DFT results

AlN, Hf-for-Al substitution (Hf_Al), charge 0, spin 1/2, about Cs symmetry, nucleus: N with 3 Al at 1.87 to 1.90 Å and 1 Hf at 2.12 Å, 2.12 Å from the atom with the most spin by HSE -> principal component of A(¹⁴N) with the smallest absolute value 13.3 MHz, nitrogen-14 hyperfine interaction tensor eigenvalue with the middle absolute value 13.4 MHz, largest-magnitude principal value of the ¹⁴N hyperfine tensor 17.4 MHz, core polarisation term of the ¹⁴N isotropic HFCC -0.86 MHz
hexagonal BN, vacancy–Si complex (V_B–Si_B), at the measured lattice, charge -3, spin 1/2, about C1 symmetry, nucleus: N with 2 B at 1.38 to 1.39 Å, 2.56 Å from the atom with the most spin by HSE -> principal component of A(¹⁴N) with the smallest absolute value 6.61 MHz, nitrogen-14 hyperfine interaction tensor eigenvalue with the middle absolute value 6.70 MHz, largest-magnitude principal value of the ¹⁴N hyperfine tensor 9.47 MHz, core polarisation term of the ¹⁴N isotropic HFCC -0.68 MHz
GaN, F–B complex (F_N–B_Ga), charge +1, spin 1/2, about C1 symmetry, nucleus: N with 4 Ga at 1.93 to 1.95 Å, 1.95 Å from the atom with the most spin by HSE (remark: this charge is never the stable one) -> principal component of A(¹⁴N) with the smallest absolute value 31.8 MHz, nitrogen-14 hyperfine interaction tensor eigenvalue with the middle absolute value 31.9 MHz, largest-magnitude principal value of the ¹⁴N hyperfine tensor 41.2 MHz, core polarisation term of the ¹⁴N isotropic HFCC -2.49 MHz
β-Si3N4 (P63/m), B on Si's site next to Hf on Si's site, charge 0, spin 1/2, about Cs symmetry, nucleus: N with 3 Si at 1.75 to 1.76 Å, 2.82 Å from the atom with the most spin, mean of 2 alike by HSE -> principal component of A(¹⁴N) with the smallest absolute value 1.74 MHz, nitrogen-14 hyperfine interaction tensor eigenvalue with the middle absolute value 1.77 MHz, largest-magnitude principal value of the ¹⁴N hyperfine tensor 15.3 MHz, core polarisation term of the ¹⁴N isotropic HFCC -4.36 MHz